First-principles data

When TaNbS3 (Cm) is calculated with r²SCAN, the formation energy is -1.25 eV/atom.

We ran HSE06 on Nb3I7 (Cmce) and found that its theoretical band gap is 0.92 eV.

When a (01-18)-oriented surface of NaHf2TaN4 (R-3m) is calculated with r²SCAN, the work function is 2.58 eV.

We ran r²SCAN on CoNi2 (P-3m1) and found that its volume is 10.6 Å³/atom.